Calculated properties

compound & case & method & remark & C 1s core-level binding energy (CLBE, from the surface's pre-adsorption vacuum level, aligned to one measured peak) [eV] \\
\hline
dried non-crystalline SiO$_2$ with strained, surface-exposed Si and free OH at an areal density of 1.4 nm⁻² & C atom (bonded to H and 2 C; C-C 1.37 to 1.44 Å) of intact adsorbed pyrrole, θ = 0.69 nm⁻² & r²SCAN ΔSCF on r²SCAN+rVV10 geometries & its lab check passed, but had no case like this; one small patch, and a learned potential made the glass; the surface is metastable, as it has a lower form; less sure, as electrons probably drifted into a level that the hole pulls down & 291.58 \\